crystal	symmetry	system	method	remark	result
monoclinic As2Te3	-	palladium replacing arsenic, 4i Wyckoff site, 6 Te neighbours, mean distance 2.87 Å	r²SCAN+rVV10	the spin is unsure	number of singly occupied orbitals in the +1 charge state 0.0; number of singly occupied orbitals in the 0 charge state 1; Pd site-projected magnetic moment inside the PAW augmentation sphere, defect charge 0 0.23 Bohr magnetons
initially bare Ru(0001), after adsorbing 11.9 I per nm²	-	0.76 nm² cell	rev-vdW-DF2//r²SCAN+rVV10	a rebuilt layer, which a real surface needn't reach; r2SCAN+rVV10 missed its lab check on level shifts	φ 5.78 eV; modification-induced work function change, ΔΦ 0.55 eV
hexagonal La2O3	P-3m1	Hf on La's site next to a vacancy of O, charge +3, on the O site with 4 La at 2.37 to 2.45 Å, atom: Hf with 6 O at 2.12 to 2.16 Å, part of the defect	PBEsol ΔSCF on r²SCAN geometries	such values missed their lab check, which had only other elements; the frozen core may make Hf's shifts 10 to 20% too large	Hf 4f core-level binding energy shift relative to substitutional Hf on the La site in charge state +1 0.06 eV
amorphous Ga-Zn-O with Ga:Zn = 1:1	-	O atom (bonded to 2 Ga and 1 Zn at 1.81 to 1.98 Å), defect-free, melt-quenched sample 7	r²SCAN with semicore states	such values missed their lab check; a learned potential made the glass	¹⁷O QCC (C_Q) -4.55 MHz
(101) surface of α-cristobalite SiO2 with 4.9 Q³ silanols/nm²	-	band of the Si-O stretch of OH bonded to Si (mixed with the bend of OH bonded to Si; motion of the slab's own bonds; one mode per cell) at the reacting site before the step O-MoCl3(OH)* + H2O → O-MoCl2(OH)2* + HCl (earlier: MoCl5 binds at O-H and loses Cl as HCl, then H2O replaces the grafted group's Cl with OH, releasing HCl), computational cell 1.6 nm² in area	rev-vdW-DF2	such values missed their lab check in r2SCAN+rVV10	vibrational frequency in the harmonic approximation 889 1/cm
4H-SiC	No. 186	ruthenium at an interstitial site, 4H polytype, charge +1, spin 1/2, about Cs symmetry, nucleus: Si with 4 C at 1.86 to 1.93 Å and 1 Ru at 2.63 Å, 2.63 Å from the atom with the most spin	PBEsol on HSE06 geometries	the isotropic part lacks core polarization	Fermi-contact hyperfine coupling a for silicon-29 -47.3 MHz; ²⁹Si dipolar hyperfine coupling T (A∥ = a_iso + 2T) -1.43 MHz
pristine (001) facet of monoclinic-phase HfO2	-	ordered monolayer of the thiol C6HF5S (R-SH → RS* + H*, R = pentafluorophenyl, H* on a surface anion)	BEEF-vdW on rev-vdW-DF2 geometries	not checked against measurements; the surface may rebuild to a lower form; a small difference, which magnifies errors; at one density or more, includes a rearrangement of the surface	differential reaction energy per molecule from 2.53 to 3.79 molecules/nm² (negative = favorable) -0.4 eV
reaction of HF with SiF3–N(CH3)2 (model compound for SiCN) that cleaves the Si–N linkage in aqueous solution	-	explicit solvation by 3 further H2O, 1 mol dm⁻³ etchant, by an associative mechanism	ωB97M-V/C-PCM//B3LYP-D4	this method missed its lab check	Gibbs free energy of the reactant complex relative to the separated reactants at 25 °C 36.0 kJ mol⁻¹; Gibbs free energy of the first transition state (Si-F bond formation and H transfer) relative to the separated reactants at 25 °C 52.9 kJ mol⁻¹; free energy of intermediate 1 (adduct) at 25 °C with respect to the separated reactants 28.0 kJ mol⁻¹; Gibbs free energy of the second intermediate (adduct) relative to the separated reactants at 25 °C -62.6 kJ mol⁻¹; Gibbs free energy of TS3 (Si-O bond formation) relative to the separated reactants at 25 °C -50.3 kJ mol⁻¹; ΔG(INT3, adduct) vs. separated reactants at 25 °C -78.4 kJ mol⁻¹